DFT results

## Hf4CoAg(110) surface (P4/mmm), 8.9 Å film
DFT-PBEsol results
DOS near E_F (about ±0.2 eV): 0.866 states/eV per atom
maximum local spin moment: 0.000 μ_B

## AuInSb(110) surface (F-43m), 4.7 Å film
WC results
DOS near E_F (about ±0.2 eV): 0.441 states/eV per atom

## FePt3Ga(010) surface (C2/c), 7.2 Å film
DFT-HSE06 results
remark: doubtful
DOS near E_F (about ±0.2 eV): 0.333 states/eV per atom
spin polarisation near the Fermi level: -25.33 %

## ordered Ba0.5Sr0.5, (001) film, about 10 Å thick, with La for the outermost Ba
DFT-PBEsol results
DOS near E_F (about ±0.2 eV): 1.844 states/eV per atom

## Hf4CuZn(110) surface (P4/mmm), 8.9 Å film
TM results
DOS near E_F (about ±0.2 eV): 1.060 states/eV per atom

## TiVRuSn (F-43m)
DFT-PBEsol results
DOS near E_F (about ±0.2 eV): 0.320 states/eV per atom
mean magnitude of the group velocity on the Fermi surface: 2.273 10⁵ m/s
spin polarisation near the Fermi level: -40.58 %
G_VRH: 85.54 GPa
aggregate Young's modulus Y (VRH): 221.6 GPa
elastic stiffness c11: 265.8 GPa

## Mn2Fe5Co (R3m)
DFT-PBEsol results
DOS near E_F (about ±0.2 eV): 1.545 states/eV per atom

## Ir3Zn(100) surface (Imm2), 4.1 Å film
MGGAC results
DOS near E_F (about ±0.2 eV): 1.155 states/eV per atom